Crystal  Symmetry  System  Theory  Remark  Result
Cs2MgI4  I4/mmm, tetragonal  (1 0 0) face, slab thickness = 14.5 Å  PBEsol+D3  doubtful: it includes the strain energy of another functional's geometry  surface energy σ 0.25 J/m^2
RhNi4Al5  P4/mmm, tetragonal  (1 1 0) face, slab thickness = 6.1 Å  r2SCAN+rVV10  -  workfunction 4.88 eV
IrCu  -  (100)-cut slab, approx. thickness: 11 Å, orientation: {111} (parent cubic basis)  r2SCAN meta-GGA  -  DOS within ~0.2 eV of E_F 1.182 states/eV per atom
Nb4Ni3PtSi8  I-42m  -  SOGGA  -  theoretical E_gap 0.00 eV